Calculations on gaseous AuCl(PF3) (name: chloro(trifluorophosphine)gold) with binary-encounter-Bethe (BEB) theory on Hartree-Fock orbitals with an ωB97M-V threshold (remark: not checked against measurements; Hartree-Fock's electronic state may differ from DFT's) yield a σ_ion (total, electron impact, 12 eV) of 0.479 Å², a σ_ion (total, electron impact, 15 eV) of 1.67 Å², a σ_ion (total, electron impact, 20 eV) of 3.98 Å², a σ_ion (total, electron impact, 30 eV) of 7.87 Å², a σ_ion (total, electron impact, 50 eV) of 11.7 Å² and a σ_ion (total, electron impact, 70 eV) of 12.9 Å².
With PBEsol, we obtain for the band of the Si-H stretch of SiH bonded to three C (the higher in wavenumber of 2 such; 2 modes per cell) at the reacting site after the step Si-H* + HfCl4 → Si-HfCl3* + HCl on 4H-SiC(0001), with one H on each top Si atom (1.0 nm² cell) (remark: the product may have lower forms) a ⟨d⟩ of the stretching bonds of 1.499 Å.
Calculations on gaseous Ru(CO)4(PMe3)⁻ (doublet, anion of: tetracarbonyl(trimethylphosphine)ruthenium) with ωB97X-D3(BJ) (remark: the ion is at best metastable) yield a minimum Ru–C distance between central atom and ligand of 1.889 Å, a longest Ru–C distance from the central atom to a ligand of 2.148 Å, an interatomic distance d(Ru-P) of 2.277 Å, a minimum C-Ru-C angle of 86 deg, a maximum C–Ru–C valence angle of 177 deg and a narrowest C–Ru–P angle of 84 deg.
Calculations on the elementary step Si₂H₆* → SiH₃SiH₂* + H* on O-covered Ru(0001) with 11.8 preadsorbed O atoms per nm² (1.02 nm² surface supercell) with r²SCAN+rVV10//rev-vdW-DF2 (remark: the same calculation in rev-vdW-DF2 missed its lab check on clean surfaces' barriers) yield an activation energy of the reverse reaction from the separately adsorbed products of 0.88 eV.
With B2GP-PLYP-D3(BJ)//ωB97X-D3(BJ), we obtain for the gas-phase dissociative electron attachment e⁻ + MgEt2 → MgEt⁻ + C2H5 (remark: not checked against measurements) a 0 K thermochemical limit for the reaction of 1.48 eV.
With r²SCAN+rVV10, we obtain for the band of the antisymmetric Si-C stretch of CH3 bonded to Si (mixed with the rock of CH3 bonded to Si; one mode per cell) at the reacting site after the step N-H* + SiMe3Cl → N-SiMe3* + HCl on β-Si3N4(0001) with 6.0 NH2 and 6.0 NH per nm² (1.5 nm² cell) (remark: such values missed their lab check in r2SCAN+rVV10; the product may have lower forms) a harmonic wavenumber of 681 cm-1 and a harmonic wavenumber ν̃ of the deuterated analogue (D instead of H) of 548 cm-1.
With DD-PBE0 on HSE06 geometries, we obtain for a B-site vacancy (V_B) in h-boron nitride (at the measured lattice, charge -1, spin 1, about D3h symmetry, nucleus: B with 3 N at 1.40 to 1.47 Å, 1.4 Å from the atom with the most spin, mean of 6 alike) an a_iso(¹¹B) of -0.35 MHz, an axial part b of the boron-11 hyperfine tensor (where A∥ = a + 2b) of 2.80 MHz, an e²qQ/h for ¹¹B of 3.54 MHz and an atomic spin population (Voronoi partitioning) of 0.004 electrons.
Calculations on O trapped at a vacancy of Ni in Ni2Si [Pnma] (the lowest of the inequivalent Ni sites) with RPBE on rescaled r²SCAN geometries (remark: not checked against measurements; includes the vacancy's move to another kind of site) yield a base-10 logarithm of the number of vacancies per host atom needed to bind half of the oxygen atoms at 100 °C of -15.3, a base-10 logarithm of the number of vacancies per host atom needed to bind half of the oxygen atoms at 400 °C of -8.8 and a base-10 logarithm of the number of vacancies per host atom needed to bind half of the oxygen atoms at 800 °C of -5.8.
Calculations on a substrate-free layer, 1.76 nm thick, parallel to the (111) plane of metallic rhodium [Fm3̄m] (thickness: 8 atomic layers, top-side adsorbate: ordered F at 8 atoms/nm², temperature: 300 K, transport direction: [101̄]) with PBEsol on rescaled r²SCAN geometries (remark: not checked against measurements) yield a ballistic-limit G/W (chemical potential shift Δμ = -0.2 eV) of 37.4 G₀/nm, a ballistic-limit G/W (chemical potential shift Δμ = -0.1 eV) of 36.7 G₀/nm, a ballistic-limit G/W (chemical potential shift Δμ = +0.1 eV) of 33.6 G₀/nm and a ballistic-limit G/W (chemical potential shift Δμ = +0.2 eV) of 34.1 G₀/nm.
Calculations on the reaction AcOH → OAc* + H* (by O-H scission, with further changes of bonds; AcOH = acetic acid) on bare TiSi₂ (C54) (001) (lateral cell area 1.57 nm², under 10 Pa of gas) with transition-state theory on r²SCAN+rVV10 (remark: this method missed its lab check on sticking probabilities; other bonds change too; the slab has a lower form) yield a decadic logarithm of the reverse reaction rate constant, k in s⁻¹, at 250 °C of 0.5 and a log10 of the fraction of impinging molecules that react at 250 °C of 0.0.
With ωB97M-V/SMD//B3LYP-D4 with no outer waters, we obtain for the aqueous equilibrium [NbOF2(OH)(H2O)2] + HF ⇌ [NbOF3(H2O)2] + H2O (remark: not checked against measurements, and ωB97M-V/SMD's mean absolute error on binding constants is 8.1 log units) a logarithm of the equilibrium constant (log_10 K) at 25 °C of 7.0 and a ΔG° of reaction at 25 °C of -40.0 kJ mol⁻¹.
Calculations on GaAs (F-43m) with 6.25% of the As atoms replaced by S (1.4×10²¹ cm⁻³) (periodically repeated neutral dopants, lattice constants fixed at the undoped r2SCAN values, no SOC) with HSE06 on r²SCAN geometries (remark: this method missed its lab check; the sampled k-points may miss some valleys) yield an upward shift of the absorption onset energy (pristine host, same electron density, uniform neutralising background) of 0.875 eV, an optical effective mass of the undoped host with the same number of electrons added in a jellium background of 0.233 m_0 and an unscreened plasma frequency of the undoped host with the same number of electrons in a jellium background of 2.85 eV.